Computed values

formula; symmetry; system; method; remark; result
Ni3Cu3In2; R-3m; -; LDA; doubtful: it includes the strain energy of another functional's geometry; ΔH_f 0.0 eV per atom
NiPt3Pd2Au2; Fmm2; -; PBE; -; "DOS within ~0.2 eV of E_F 1.327 states/eV per atom; spin polarization P close to the Fermi level -41.51 %; maximum atom-resolved spin moment 0.834 μ_B"
ordered Hf0.25Ti0.75Si; Pm; Pm order with 30% unlike pairs; r2SCAN+rVV10; -; DOS within ~0.4 eV of E_F 0.337 states/eV per atom
dhcp aluminum; -; +3% biaxial strain in the (0001) plane, other dimensions held; PBEsol; without LO-TO splitting; highest-frequency Γ mode without LO–TO splitting 307 cm⁻¹
W3MoSi8; P2/m; +1.5% biaxial strain in the (010) plane; PBEsol; -; calculated band gap 0.0 eV
TaSbO5; I4mm; -; PBEsol; -; "unit-cell edge length a 5.298 Å; c-axis lattice parameter 9.260 Å; crystal density 4.890 g/cm^3; average nearest-neighbor distance ⟨d_NN⟩ 1.902 Å"
CrB2O4F; P32; -; r²SCAN; -; magnetization M 0.1 μB per atom
Ga2AlAs3; P3m1; +2.4% biaxial strain in the (0001) plane; PBEsol; -; "energy relative to the unstrained structure 12.36 meV atom⁻¹; average in-plane stress (tensile positive) 3.578 GPa"
ordered CdS0.8Se0.2; C2/m; -; PBE; -; ΔH_f -0.5 eV per atom
GaSbP6; R3m; +1% biaxial strain in the (0001) plane; LDA; -; DOS within ~0.2 eV of E_F 0.190 states/eV per atom
δ-MoN; P63mc; +3.6% uniaxial strain along [0001], other dimensions held; PBE; -; DOS within ~0.4 eV of E_F 0.439 states/eV per atom
cubic perovskite cesium magnesium fluoride; -; +1.6% biaxial strain in the (001) plane; GW (G0W0@PBE); -; calculated band gap 10.3 eV